DFT results

Within r2SCAN+rVV10//rev-vdW-DF2, the reaction 1/3 [CuCl]3(g) + 1/2 HCHO(g) → Cu(s) + 1/2 CO(g) + HCl(g) (remark: this method missed its lab check, putting depositions too far uphill) is found to have a ΔE_elec of reaction of -0.11 eV, a Gibbs free energy of reaction at 200 °C and 1 bar partial pressure of each gas of -0.55 eV, a Gibbs free energy of reaction at 300 °C and 1 bar partial pressure of each gas of -0.63 eV and a Gibbs free energy of reaction at 400 °C and 1 bar partial pressure of each gas of -0.71 eV.